First-principles data

Sn<sub>2</sub>Ti<sub>2</sub>O<sub>7</sub> (C2/m) / DFT (LDA) / calculated bandgap energy 0.35 eV
rhombohedral potassium niobate (R3m), ε = +1.5% along [1-100], all other strain components zero / HSEsol / calculated bandgap energy 3.64 eV